Computed values

crystal  space group  system  theory  result
CoPt2  R-3m, rhombohedral  -  r²SCAN  max. atomic moment 2.22 μB; magnetic polarization J 0.00 T; magnitude of the spin polarisation P at the Fermi energy 0.00 %; FM stabilisation energy against the most favourable competing order -25 meV per magnetic atom
AuGe2  Pa-3, cubic  -  r²SCAN  crystal density 9.55 g/cm^3; decomposition energy ΔE_d (compound minus competing phases) 122 meV atom⁻¹; E_coh per atom 3.60 eV/atom; density of states at the Fermi level 0.59 per eV per atom
Ni2Tl3  P-3m1  -  r²SCAN  formation energy from the elements 0.2 eV/atom
AlGe2Se6  C222  -  r2SCAN+rVV10  formation energy from the elements -0.4 eV/atom
Ag12Re4O16Te3Se  R3, rhombohedral  -  HSE  theoretical minimum direct band gap 2.11 eV; theoretical E_gap with SO coupling 1.91 eV
Li6GeTe  I41/amd, tetragonal  -  r2SCAN+rVV10  G-modulus 27 GPa; Young's modulus of elasticity 64 GPa
PdRhO4  P2/m  (10-1) surface  r²SCAN  E_surf 1.1 J/m^2
CrTi4O11  P21/m, monoclinic  -  r2SCAN+rVV10  crystal density 3.87 g/cm^3; decomposition energy ΔE_d (compound minus competing phases) 48 meV atom⁻¹; E_coh per atom 6.33 eV/atom
KPt2Te3  R-3m  -  HSE  theoretical minimum direct band gap 0.85 eV; theoretical E_gap with SO coupling 0.69 eV
LaLuYO3(OH)Se  R-3m  -  optB86b-vdW  theoretical minimum direct band gap 2.05 eV
Ti30W7N39  P-31m, trigonal  -  r²SCAN  bulk elastic modulus 294 GPa
Sc4B2N3  P-3m1, trigonal  -  r²SCAN  magnetic moment 0.0 μB/atom
CrTi(BO3)2  R-3, rhombohedral  -  r2SCAN+U  G-modulus 103 GPa; Young's modulus of elasticity 263 GPa
BiHgO2I  P4mm, tetragonal  -  r2SCAN+D4  crystal density 8.09 g/cm^3
Al2Ge2O7  C2/c, monoclinic  hydrogen at an interstitial site (H_{i})  the study of a defect (r2SCAN, against HSE06's band edges)  defect formation energy (DFE) with E_F at the center of the band gap, under defect-favoring growth conditions 0.52 eV
In2TeSe  P-6m2, hexagonal  -  r2SCAN+rVV10  G-modulus 14 GPa; Young's modulus of elasticity 36 GPa
Na4W5S20  P1, triclinic  -  r²SCAN  theoretical VBM–CBM gap 1.6 eV
Li4Sn  P213, cubic  -  r2SCAN+rVV10  crystal density 2.59 g/cm^3; decomposition energy ΔE_d (compound minus competing phases) 21 meV atom⁻¹; E_coh per atom 2.37 eV/atom
GeMoO2(PO4)  P21/c, monoclinic  -  r2SCAN+U+rVV10  bulk elastic modulus 91 GPa
Zr2AlSi2  Immm, orthorhombic  -  r²SCAN  G-modulus 86 GPa; Young's modulus of elasticity 214 GPa
Hf7V9Si8  P4mm, tetragonal  -  r²SCAN  atomic volume 16 Å^3/atom
Ta6SeS2  Pmmn, orthorhombic  -  r2SCAN+rVV10  formation energy from the elements -0.6 eV/atom
CaBe2N2  I4/mcm  -  r²SCAN  G-modulus 52 GPa; Young's modulus of elasticity 137 GPa
CsYSe2  R-3m, rhombohedral  -  r2SCAN+rVV10  G-modulus 24 GPa; Young's modulus of elasticity 61 GPa